Computed values

Task: estimate the CCSD(T)//ωB97X-D3(BJ) result for the gas-phase ion-pair formation e⁻ + Sb(SiMe3) → Sb⁻ + SiMe3⁺ + e⁻ (remark: not checked against measurements).
Answer: 0 K thermochemical threshold energy 7.48 eV

Task: estimate the CCSD(T)//ωB97X-D3(BJ) result for gas-phase negative ion formation via e⁻ + CoOCl → CoCl⁻ + O (remark: not checked against measurements; some of this molecule's thresholds have a large triples correction).
Answer: 0 K thermochemical threshold energy 2.99 eV

Q: What does CCSD(T)//ωB97X-D3(BJ) give for the electron-induced dipolar dissociation of gaseous C2HCl3 into H⁻ and CCl2CCl⁺ (parent molecule: trichloroethylene) (remark: not checked against measurements)?
A: The 0 K thermochemical threshold energy is 12.83 eV.

Task: estimate the r2SCAN-D4//ωB97X-D3(BJ) result for the gas-phase dissociative ionization e⁻ + NbFCl2 → NbFCl + Cl⁺ + 2 e⁻ (remark: not checked against measurements).
Answer: 0 K thermochemical threshold energy 17.49 eV